{"compound": "a-InGaZnO4", "system": "O atom (bonded to 3 In and 1 Zn; 2.91 Å from the defect) at interstitial H (charge -1; as a hydroxyl; nearest metals In at 2.5 Å, In at 2.5 Å, In at 2.6 Å, Zn at 2.9 Å and Ga at 3.1 Å)", "method": "LAK on r²SCAN geometries", "remark": "such values missed their lab check; a learned potential made the glass; metals trap two of the electrons, and in HSE06 such forms are almost never as stable as charge +1; includes a lasting rearrangement of the glass", "quadrupole coupling C_Q of ¹⁷O [MHz]": 2.14}